Computed values

compound; symmetry; theory; heat of formation [eV/atom]
CaMgPd intermetallic; No. 62; DFT-r2SCAN; -0.61
ordered Sr₂Mg₀.₅Zn₀.₅Sb₂; No. 8; DFT-r2SCAN; -1.06